Q: What does r²SCAN+rVV10 give for wurtzite AlN co-doped with Hf on 2.08% of cation sites and C on 2.08% of anion sites (stress-free, one quasi-random Al47HfCN47 cell)?
A: The (Z*_11 + Z*_22)/2 of C, mean, with axis 3 along c is -2.39 e and the average Born effective charge of C along the c axis is -3.26 e.

Q: What does r²SCAN+rVV10 give for tetragonal Hf0.5Zr0.5O2:C (P42/nmc, C at 3.12% of cations) (stress-free, one quasi-random Zr16Hf15CO64 cell) (remark: the tetragonal cell is distorted, and is tetragonal only on average)?
A: The Z*(C), mean is 2.66 e, the Z*(Hf), mean is 5.26 e, the Z*(Zr), mean is 5.34 e and the Z*(O), mean is -2.61 e.